Computed values

When orthorhombic AgGaS2 (100) in Pmn21, no. 31 (film thickness 7.8 Å) is calculated with DFT-HSE06, the ionization energy is 6.4 eV. When tetragonal Li3NbO4 (100) in I4/mmm, no. 139 (film thickness 10.2 Å) is calculated with HISS+SOC, the ionization energy is 7.9 eV. We ran DFT-r2SCAN on a two-dimensional (2D) nanosheet of InSnTe and found that its ionization energy is 4.9 eV. When the (010) surface of Ba5SnS6 in C2/m (13.3 Å film) is calculated with SCAN+rVV10, the ionization energy is 3.2 eV. We ran mBEEF on the (101) surface of BaMg2Bi2 in I4/mmm (13.2 Å film) and found that its ionization energy is 4.5 eV. When monoclinic AuAlS2 (001) in C2/c, no. 15 (film thickness 8.8 Å) is calculated with DFT-r2SCAN, the ionization energy is 5.9 eV. We ran DFT-r2SCAN on tetragonal AgBGeO4 (100) in I-4, no. 82 (film thickness 12.1 Å) and found that its ionization energy is 5.4 eV. We ran DFT-PBEsol on monoclinic Mg2CdZnSe4 (010) in Cm, no. 8 (film thickness 6.3 Å) and found that its ionization energy is 6.0 eV. When the (110) surface of CuV2O6 in P-1 (12.8 Å film) is calculated with DFT-PBEsol, the ionization energy is 7.7 eV. When a two-dimensional (2D) nanosheet of monoclinic Ga2Se3 in C2/m, no. 12 (1-layer) is calculated with DFT-r2SCAN, the ionization energy is 5.5 eV. We ran DFT-r2SCAN on monoclinic GdNbO4 (001) in P2/c, no. 13 (film thickness 10.6 Å) and found that its ionization energy is 7.4 eV. When a two-dimensional (2D) nanosheet of trigonal AsSeCl in P3m1, no. 156 (2 layers thick) is calculated with HSE06+D3(BJ) (remark: doubtful), the ionization energy is 4.8 eV.